Within r2SCAN meta-GGA, the (010) surface of TbTaO4 (C2/c) (remark: 4f levels left out) is found to have an ionization potential (IP) of 7.82 eV.
the olivine ZnEr₂S₄ (1 0 1) surface was studied in r2SCAN+rVV10 (remark: 4f levels left out), where its ionization potential (IP) equals 5.82 eV.